DFT results

According to LAK ΔSCF on r2SCAN geometries, an O atom (neighbours In at 2.03 Å (which has 4 O), In at 2.08 Å (6 O), In at 2.09 Å (5 O); 2.72 Å from the defect) at an O vacancy holding one H (charge +1; as H on metal; the missing O was bonded to 4 In; nearest metals In at 2.0 Å, In at 2.1 Å, In at 2.4 Å, In at 2.4 Å and In at 3.7 Å) in amorphous In2O3 (remark: not checked against measurements; a learned potential made the glass; without the cell's charged background, about 0.2 eV higher per unit of positive charge) has a core-level O 1s binding-energy shift (relative to its element's mean in the defect-free film) of 0.14 eV.
According to rev-vdW-DF2, a single Sc-for-Ru substitution 4.3 Å under the terminating Al plane of RuAl(100) (remark: this method missed its lab check on pure metals) has a substitution energy (Sc taken from solid Sc, Ru returned to solid Ru) of 0.17 eV.